Q: What does GGA-PBE give for ordered InP₀.₅As₀.₅ (No. 115) (uniaxial strain ∥ [001]: +2%)?
A: The softest optical mode frequency at q = 0 (negative if unstable) is 58.86 cm-1.